First-principles data

Q: What does r²SCAN with HSE06 band edges give for a Sb-for-Ge substitution in orthorhombic Y4GeO8 (space group Pnma)?
A: The transition level above valence band (0/-1) is 2.35 eV and the transition level below conduction band (0/-1) is 2.65 eV.

Task: estimate the DD-RSH-CAM result for the H vacancy in triclinic C6H12O2 (space group P-1) (2i position, fractional coordinates 0.13, 0.22, 0.2).
Answer: transition level above valence band (+1/0) 3.78 eV, transition level below conduction band (+1/0) 6.85 eV, transition level above valence band (0/-1) 8.92 eV and transition level below conduction band (0/-1) 1.71 eV

Q: What does r²SCAN+rVV10 with HSE06 band edges give for a Zn-on-Ag antisite defect in kesterite SnZnAg2Te4 (2a site, fractional coordinates 0, 0, 0, growth limit where the defect forms most readily)?
A: The formation energy with Fermi level at valence band top (charge +1) is 0.04 eV and the formation energy with Fermi level at valence band top (charge 0) is 0.91 eV.

Task: estimate the r²SCAN with HSE06 band edges result for C on O's site in 2H-BaNiO3 (space group P63/mmc).
Answer: unpaired electrons (charge +1) 1

Q: What does r²SCAN with HSE06 band edges give for Si on B's site in dolomite-type BaTi(BO3)2 (space group R-3) (remark: further charges may be stable; The perfect crystal gains by a distortion that a defect or a carrier set off in another calculation, so it is probably unstable at 0 K, and these numbers are for the undistorted form)?
A: The emission width at 300 K (hole capture at charge 0) is 0.74 eV.

Q: What does r²SCAN give for the (103) surface of MgCo2B2 (space group I4/mmm) (ending in Co over B)?
A: The tensile surface stress averaged over directions is 1.1 N/m.

Task: estimate the HSE06 result for a Sn-for-In substitution complexed with the In vacancy in monoclinic ZnGaInO4 (space group P2/m) (alloy in an ordered configuration) (remark: Sn_In–v_In(+2) can rearrange into a lower defect; the host may rearrange around Sn_In–v_In(+2); a lower state of Sn_In–v_In(+2) may be missing; the host may rearrange around Sn_In–v_In(+1)).
Answer: transition level above valence band (+2/+1) 0.52 eV and transition level below conduction band (+2/+1) 2.46 eV

Q: What does r²SCAN give for a dilute Sb impurity in theta-Al2Cu (space group I4/mcm) (remark: it replaces Al)?
A: The heat of solution at saturation is 1.46 eV, the change of volume is 10.0 Å³ per solute atom and the strongest binding with a neighbouring vacancy is 0.32 eV.

Q: What does r²SCAN give for the (10-12) surface of NiAs-type BaO (space group P63/mmc) (ending in Ba over 2 O)?
A: The filled surface states above valence top is 0.12 eV and the tensile surface stress averaged over directions is 0.4 N/m.

Task: estimate the r²SCAN result for the (110) face of orthorhombic GaY3S6 (space group Cmc21) (top layer S, then Y, S and S).
Answer: outer atoms move out from slab middle (S) 0.04 Å

Task: estimate the r²SCAN+rVV10 result for monoclinic ErCl3 (space group C2/m) (remark: 4f levels left out).
Answer: exfoliation energy 9.8 meV/Å², exfoliation energy 48 meV/atom, layer ionisation energy 8.71 eV, layer electron affinity 2.99 eV and layer thickness between outermost nuclei 2.94 Å

Task: estimate the r²SCAN+rVV10 with HSE06 band edges result for As on Ge's site in Sc2GeTe4 (space group C2/m) (remark: further charges may be stable).
Answer: emission width at 300 K (hole capture at charge -1) 0.25 eV

Q: What does r²SCAN+rVV10 give for orthorhombic ordered CrSeI0.5Br0.5 (space group Pmm2)?
A: The net magnetic moment is 1.00 μB/atom.

Q: What does r²SCAN with HSE06 band edges give for Co on In's site in Ca3In2Si3O12 (space group Ia-3d) (remark: further charges may be stable)?
A: The unpaired electrons (charge +1) is 1 and the unpaired electrons (charge -1) is 3.

Q: What does r²SCAN give for the (10-10) face of C14 Mg2Y (top layer Y2Mg, then 2 Mg)?
A: The work function is 3.38 eV.

Task: estimate the r²SCAN result for the (100) face of tetragonal VZrSi (space group P4/nmm) (top layer VZrSi, then VZrSi).
Answer: surface energy 2.55 J/m2

Task: estimate the r²SCAN with HSE06 band edges result for a N-for-O substitution in trigonal CaSr2O3 (space group P-3m1) (Wyckoff position 2d (1/3, 2/3, 0.85)).
Answer: transition level above valence band (0/-1) 2.54 eV and transition level below conduction band (0/-1) 2.33 eV

Q: What does HSE06 give for the (010) face of monoclinic C16H14CaN2O4 (space group C2/c) (top layer 2 O, then 2 H and 2 H, from the bulk band edges)?
A: The electron affinity is 3.23 eV.

Task: estimate the r²SCAN+U result for the (10-1) surface of BiMnO(PO4) (space group P21/c) (ending in O over O, O and BiMn).
Answer: surface energy 0.60 J/m2

Q: What does r²SCAN with HSE06 band edges give for a F-for-O substitution in rhombohedral Hf7Ca2O16 (space group R-3) (Wyckoff site 18f, x = 0.01, y = 0.29, z = 0.96, optimal growth conditions for forming this defect) (remark: further charges may be stable)?
A: The formation energy with Fermi level at valence band top (charge +1) is -3.91 eV.

Task: estimate the r²SCAN+rVV10 with HSE06 band edges result for the Bi vacancy in rhombohedral Bi3Mg3La (space group R-3).
Answer: unpaired electrons (charge +1) 0.00 and unpaired electrons (charge 0) 1

Task: estimate the r²SCAN result for the (10-10) face of hexagonal Al2Ni4ZrSc (space group P-6m2) (top layer ScNi2, then ZrNi2 and, on the other side, top layer 2 Al, then ZrNi2).
Answer: mean surface energy 2.11 J/m² and mean tensile surface stress averaged over directions 1.5 N/m

Q: What does r²SCAN give for a neutral Ca vacancy in CaNb2O6 (space group Pbcn) (Ca-rich)?
A: The formation energy is 11.15 eV.

Task: estimate the r²SCAN result for the (10-10) face of D019 Co3W (top layer 2 Co, then WCo).
Answer: surface energy 2.71 J/m2